Simulation summary

Calculations on the (100) surface plane of Fe2O2(TeO3) in P21/c with r²SCAN+U yield a specific surface energy of 0.67 J m-2.
Calculations on the (110) surface plane of Ca-Cu-Al compound CaCuAl4 in Cmcm with r²SCAN+rVV10 yield a specific surface energy of 1.31 J m-2.
Calculations on the (110) surface of RhIrB in Pnma with DFT-r2SCAN yield a specific surface energy of 2.37 J m-2.
With r²SCAN+rVV10, we obtain for the (11-20) surface plane of indium gallium selenide InGaSe3 in P61 a specific surface energy of 0.47 J m-2.
With r²SCAN+rVV10, we obtain for a Sn3Te2Se(310) slab in Pnma a specific surface energy of 0.36 J m-2.
Calculations on a Sc3AsTe2(131) slab in C2/m with r²SCAN+rVV10 yield a specific surface energy of 0.66 J m-2.
Calculations on the (010) surface plane of Hf-Cu compound HfCu in Cmcm with r²SCAN+rVV10 yield a specific surface energy of 2.06 J m-2.
Calculations on the (0001) surface plane of Li-Sn compound Li5Sn2 in R-3m with r²SCAN+rVV10 yield a specific surface energy of 0.64 J m-2.
With DFT-r2SCAN, we obtain for the (100) surface of SnGe in F-43m a specific surface energy of 0.84 J m-2.
Calculations on the (110) surface plane of Zr-Au-In compound Zr5AuIn2 in P4/mmm with DFT-PBEsol yield a specific surface energy of 1.63 J m-2.
Calculations on the (102) surface of InGaP2S8 in P222 with r²SCAN+rVV10 (remark: perhaps lowered by a distortion) yield a specific surface energy of 0.33 J m-2.
Calculations on the (01-15) surface of La2MgNi9 in R3m with DFT-r2SCAN yield a specific surface energy of 1.57 J m-2.
With DFT-r2SCAN, we obtain for the (100) surface plane of Y-Pd-Al compound YPd5Al2 in I4/mmm a specific surface energy of 1.64 J m-2.
With DFT-r2SCAN, we obtain for a MgHgSi2P4(102) slab in I-4 a specific surface energy of 0.83 J m-2.
With r²SCAN+rVV10, we obtain for a Bi4GeSe7(0001) slab in P-3m1 a specific surface energy of 0.15 J m-2.
Calculations on the (001) surface plane of titanium copper antimonide Ti2CuSb3 in P-4m2 with DFT-PBEsol yield a specific surface energy of 0.84 J m-2.